First-principles data

formula; case; theory; remark; bond length O-Si [Å]; bond length O-Zr (to the adsorbate) [Å]
low-cristobalite SiO2 (101) facet terminated by single silanols at 4.9/nm²; "surface O atom (bonded to Si, and to Zr of the adsorbate; 0.3 Å below the adsorbate-free surface's top heavy atom) beside the adsorbed product of the step O-ZrCl3* + H2O → O-ZrCl2(OH)* + HCl (earlier: ZrCl4 binds at O-H and loses Cl as HCl), coverage 0.61 per nm²"; r2SCAN+rVV10; the product may have lower forms; 1.61; 1.95